Calculated properties

According to r2SCAN, Y₂CoIr₃ (space group R3̄m, no. 166) has a log moment slope with log volume of 1.18 and a hydrostatic bulk modulus of 182 GPa.